Simulation summary

When Zn on Si's site in 3C-SiC (space group F-43m) (net spin 2 μB at charge 0 and 1 μB at charge -1) is calculated with HSE06 (remark: the carrier changes its orbital on the way; such barriers missed their lab check, and real ones can be far lower), the nonradiative electron capture barrier in the Marcus approximation, charge state 0 before capture is 1.03 eV and the Eb (Marcus), hole capture, q = -1 is 0.20 eV.
When a Cr interstitial defect neighboring B on a lattice site (Cr_i–B_Si) in Si-I (spin state with total moment 4 μB for defect charge +1 and 5 μB for defect charge 0) is calculated with HSE06 (remark: such barriers missed their lab check, and real ones can be far lower), the Eb (Marcus), hole capture, q = 0 is 0.03 eV.